Simulation summary

* Ba2Sr2Ir2O9 [P-3m1]: HSE06 calculated Eg 0.00 eV
* hexagonal SrZn2 [P6_3/mmc, No. 194]: HSE12s calculated Eg 0.00 eV